We ran HSE06 ΔSCF on r2SCAN+rVV10 geometries on a Si atom (bonded to 2 H and 2 N, and to O of the surface) of intact adsorbed SiH2(NMe2)2 on clean α-Al$_2$O$_3$(0001) surface (adsorbed at an areal density of 0.73/nm²) (remark: not checked against measurements; partly dissociated, with a bond stretched by over 18%; a bond of the surface opens) and found that its core-level Si 2p3/2 binding-energy shift (relative to Si bonded to 2 H and 2 N in gaseous SiH2(NMe2)2) is 0.27 eV.
When a Si atom (in Cl3Si; bonded to 3 Cl, and to Ga of the surface) of the adsorbed product of the step Si2Cl6 → SiCl3* + SiCl3* (SiCl3 = trichlorosilyl) on bare (110) face of GaAs (adsorbed at an areal density of 0.74/nm²) is calculated with HSE06 ΔSCF on r2SCAN+rVV10 geometries (remark: not checked against measurements; the product may have lower forms), the Si 2p3/2 core-level shift with respect to Si bound to 3 Cl and another Si in gaseous Si$_2$Cl$_6$ is -2.30 eV.
We ran PBEsol ΔSCF on r2SCAN+rVV10 geometries on a Si atom (bonded to N and 3 C) of intact adsorbed SiMe3(NMe2) on bare monoclinic HfO2(001) (coverage 0.95 per nm²) (remark: not checked against measurements; the surface is metastable, as it has a lower form; a bond of the surface opens) and found that its chemical shift of the silicon 2p3/2 binding energy relative to Si with one N and 3 C neighbours in N,N-dimethyltrimethylsilylamine vapour is 0.60 eV.
We ran PBEsol ΔSCF on r2SCAN+rVV10 geometries on a Si atom (in a molecule with no bond to the surface; bonded to 3 O and C) of intact adsorbed Si(nPr)(OMe)3 on (101) surface of α-cristobalite SiO$_2$ with a single-silanol density of 4.9 nm⁻² (adsorbed at an areal density of 0.61/nm²) (remark: not checked against measurements) and found that its core-level Si 2p3/2 binding-energy shift (relative to Si bonded to 3 O and C in gaseous Si(nPr)(OMe)3) is 0.92 eV.